[PBEsol on HSE06 geometries] monoclinic ZrO2 (P21/c), interstitial Zr, charge +1, spin 1/2, about C1 symmetry, nucleus: Zr with 7 O at 2.06 to 2.33 Å and 1 Zr at 2.57 Å, 2.57 Å from the atom with the most spin (remark: hardly checked against measurements for such a metal; much of the isotropic part may be the PAW potential's error; the isotropic part is numerically unsure by about 3 MHz; the orbital term is left out, and may be large; the isotropic part lacks core polarization): ⁹¹Zr isotropic hyperfine coupling constant = 7.75 MHz
[optB88-vdW//r2SCAN+rVV10] a-Si₃N₄ with an areal density of 4.3 per nm² for NH₂ and 4.3 per nm² for NH, reaction [C4H7O2]* + Ru(EtCp)2 → EtCp* + [C4H7O2]Ru(EtCp) (Ru(EtCp)2 = bis(ethylcyclopentadienyl)ruthenium) at a full inhibitor layer of butanoic acid (bound by nPrCOOH + NH2* → C4H7O2* + NH3; 4.3 per nm²), 1.16 nm² supercell (remark: not checked against measurements; from a constrained structure, not a true saddle; its edge-sharing tetrahedra may be unusually reactive; one patch of a glass that a learned potential made; the slab has a lower form): TS energy relative to separated reactants = 7.27 eV, activation energy Ea referenced to the adsorbed state = 8.34 eV
[rev-vdW-DF2//r2SCAN+rVV10] clean (110) surface of tungsten, reaction [C2H3O2]* + MoCl5 → Cl* + [C2H3O2]MoCl4* at a full inhibitor layer of acetic acid (bound by AcOH → C2H3O2* + ½ H2; 7.4 per nm²), less one molecule per cell,, 1.48 nm² supercell (remark: not checked against measurements; from a constrained structure, not a true saddle; the adsorbed precursor is ionized, so this holds only at about one per cell; the true top may be higher): activation energy Ea referenced to the adsorbed state = 3.18 eV
[DFT (PBEsol)] CaPtAs (I4₁md, tetragonal), r2SCAN-optimized geometry: areal ballistic conductance for transport normal to the (001) plane = 0.171 ×10¹⁵ S/m², areal ballistic conductance for transport normal to the (100) plane = 0.330 ×10¹⁵ S/m², areal ballistic conductance for transport normal to the (110) plane = 0.370 ×10¹⁵ S/m², areal ballistic conductance for transport normal to the (101) plane = 0.330 ×10¹⁵ S/m², areal ballistic conductance for transport normal to the (111) plane = 0.370 ×10¹⁵ S/m²
[LAK on r2SCAN geometries] amorphous InGaZnO4, O atom (neighbours Ga at 1.88 Å (which has 4 O), Zn at 2.03 Å (4 O), In at 2.24 Å (5 O), In at 2.30 Å (5 O); 3.74 Å from the defect) at an O vacancy holding two H (charge +1; as H2; the missing O was bonded to 2 In and 1 Ga; nearest metals In at 2.1 Å, Ga at 2.3 Å, In at 3.0 Å, Ga at 3.7 Å and Ga at 3.8 Å) (remark: not checked against measurements; a learned potential made the glass; it may ionize in a larger cell; this form is never the stable one in HSE06): isotropic component of the ¹⁷O hyperfine tensor = -67.1 MHz, ¹⁷O hyperfine coupling Axx (smallest-magnitude principal value) = -61.1 MHz, ¹⁷O hyperfine coupling Ayy (intermediate-magnitude principal value) = -61.2 MHz, ¹⁷O hyperfine tensor eigenvalue of greatest magnitude = -79.0 MHz
[RPBE//rev-vdW-DF2] step in which adsorbed CH₂CH(O)CHCH and adsorbed O react to give adsorbed CH₂CH(O)CHC and adsorbed OH on Ir(111): reaction barrier referenced to the separately adsorbed reactants = 1.20 eV
[LC-ωPBE-D3(BJ)/SMD//B3LYP-D4] the aqueous cleavage of the Si-N bond of Si(NHSiH3)2F-NHSiH3 (a cluster model of silicon nitride) by OH⁻, 3 further explicit waters, etchant at 1 mol/L, associative path (remark: this method missed its lab check; ωB97M-V's Si-N barriers are far below those from measured etch rates): largest free energy barrier at 25 °C measured from the reactants or any preceding minimum = 59.2 kJ mol⁻¹, log10 of the reaction rate per bond in 1/s from the Eyring equation at 25 °C with 1 M etchant = 2.4
[r2SCAN+rVV10] Rh(111) surface alloy with 25 at.% In in the outermost layer (remark: the slab's magnetism may be an artefact; the added element's arrangement is assumed): work function = 4.85 eV
[transition-state theory on ωB97M-V//r2SCAN+rVV10] amorphous HfO2 with 6.7 OH per nm², tetrakis(dimethylamido)zirconium adsorbed, 1.19 nm² cell (remark: not checked against measurements; one patch of a glass that a learned potential made): Arrhenius desorption activation energy of the intact molecule at 250 °C = 0.91 eV, log10(k_des/s⁻¹) for molecular desorption at 150 °C = 9.0, log10(k_des/s⁻¹) for molecular desorption at 250 °C = 11.1, log10(k_des/s⁻¹) for molecular desorption at 350 °C = 12.5
[r2SCAN+rVV10] a-TiO₂ slab with 4.1 surface OH per nm², reaction O-[C6H11]* + MoO2Cl2 → O-MoOCl2(O[C6H11])* at a full inhibitor layer of 3-hexyne (bound by hexyne + H* → C6H11*; 2.7 per nm²), 1.46 nm² supercell (remark: an unconfirmed saddle; one patch of a glass that a learned potential made): shorter reacting C–O bond distance at the saddle point = 1.33 Å, longer active C-O distance in the transition state = 1.72 Å, reacting Mo···O separation at the transition state = 2.08 Å
[r2SCAN on r2SCAN+rVV10 geometries] vitreous HfAl₂O₅, reaction Al-O + H2O → Al-OH + H-O of one molecule with one Al-O bond, at one typical 1.77 Å bond of the attacked AlO4 unit, leaving O shared by 2 Al and 1 Hf, its other bonds at 113° and 142° to this one (remark: the same calculation in r2SCAN+rVV10 missed its lab check on reaction energies; a learned potential made the glass; other bonds change too; the search is unsure in glasses with a metal; the attacked bond doesn't fully break): reaction energy ΔE referenced to the isolated molecule and the bare glass, negative if favorable = 0.71 eV
[r2SCAN+rVV10] a vacancy of Zr in free-standing monolayer ZrNCl (β) (remark: such values missed their lab check): acceptor level (0/-1) above Ev = 1.31 eV, acceptor level (0/-1) below Ec = 0.88 eV, (0/-1) transition level referenced to vacuum = -5.64 eV, double acceptor level (-1/-2) above Ev = 1.98 eV, double acceptor level (-1/-2) below Ec = 0.21 eV, (-1/-2) transition level referenced to vacuum = -4.97 eV
[rev-vdW-DF2//r2SCAN+rVV10] bare Mo(110) following sulfur adsorption, 3.6 × 10¹⁴ cm⁻² S added, removal of one surface atom as Mo(g), 0.84 nm² surface cell (remark: not checked against measurements; an upper bound): energy required for removal at the least strongly held site found, any ligands being taken from the surface = 7.93 eV
[HSE06 hybrid DFT] zincblende BN, Ti dopant on a B site (TiB) (remark: this method missed its lab check on levels): zero-phonon transition energy for hole capture by the q = 0 defect = 3.25 eV, relaxation energy for hole capture in charge state 0 = 0.50 eV, average vibrational quantum for hole capture by a center of charge 0 = 132 meV, lower-bound estimate of the Huang–Rhys parameter S for hole trapping in charge state 0 = 3.8, classical nonradiative hole-trapping barrier (defect charge 0 before capture) = 3.79 eV, luminescence peak if a centre of charge 0 captures a hole radiatively = 2.75 eV
[PBEsol ΔSCF on r2SCAN+rVV10 geometries] amorphous Al₂O₃ surface with OH at an areal density of 7.2 nm⁻², C atom (bonded to 2 H, C and Si) of intact adsorbed Si(nPr)Cl3, surface coverage 0.90 nm⁻² (remark: its lab check passed, but had no case like this; one small patch, and a learned potential made the glass; the surface is metastable, as it has a lower form; at best metastable, as a reacted form is lower; a bond of the surface opens): C 1s XPS peak position on a binding-energy scale zeroed at the adsorbate-free surface's vacuum level and calibrated with one measured line = 289.33 eV
[r2SCAN meta-GGA] Sn substituting for In, with H added, near the a-HfO₂/a-In₂O₃ interface, d_int = 3.0 Å (in a-In₂O₃, from interface #1) (remark: one site in one model; a metastable level in HSE06; the glass itself may hold the carrier; includes a wider rearrangement of the stack; the same calculation in HSE06 missed its lab check): (+4/+3) charge transition level above the VBM of amorphous In₂O₃ = 1.07 eV